Calculated properties

Pd3Bi2S2 (I213), neutral Bi vacancy, 28-atom cell, from the pure elements
functional: GGA-PBEsol
formation energy E_f: 1.22 eV